Simulation summary

We ran rev-vdW-DF2 on Cu in place of one Ta atom 0.9 Å below the N-terminated ε-TaN(10-11) surface and found that its r(Cu–nearest Ta) is 2.66 angstrom.